Within SevenNet-0 (machine-learned potential), CdZn$_2$O$_3$ (space group P3m1, no. 156) is found to have a mean atomic volume of 13.8 A^3/atom.
GeSi$_2$ (space group P$\bar{3}$m1, no. 164) (-1.2% uniaxial deformation along [1$\bar{1}$00]) was studied in GGA-PBEsol, where its mean atomic volume equals 20.7 A^3/atom.